Task: estimate the HSEsol+SOC result for tetragonal Ti₂HfNbRu₄ (space group P4/mmm).
Answer: calculated band gap 0.00 eV

Task: estimate the r²SCAN result for cubic Zn₃IrSn₈ (space group Pm3̄m).
Answer: formation enthalpy 0.06 eV per atom